compound  system  theory  remark  d_min(Ni-Ni) in the cluster [angstrom]  nearest-neighbor distance to a surface Si atom [angstrom]  sum of the Bader charges of the cluster atoms [e]  net spin magnetisation of the cluster by Hirshfeld partitioning [μ_B]  adhesion energy relative to the free cluster frozen in its supported geometry (positive = bound) [eV]
Ni_5 on bare Si(100)-p(2×2) featuring buckled surface dimers, no passivation  energetically preferred flat adsorption geometry  r2SCAN+rVV10  may include a change of the surface itself; an atom lies within the surface; the lowest form lies wholly beneath the top layer; the flat form isn't level  2.44  2.23  -1.83  0.0  17.26